DFT results

r2SCAN+rVV10 gives the 4H-SiC(000-1) surface with every top-layer C capped by one H, after 6.1 H per nm² are exchanged for Cl (lateral cell area of 0.98 nm²) (remark: from a provisional projection; on the hexagonally stacked one of this polytype's two terraces) an average ICOHP of the Cl-C bonds for added Cl coordinated to 1 C of -7.15 eV and an ICOBI bond index of the Cl–C bonds, averaged over added Cl with C coordination number 1 of 0.93.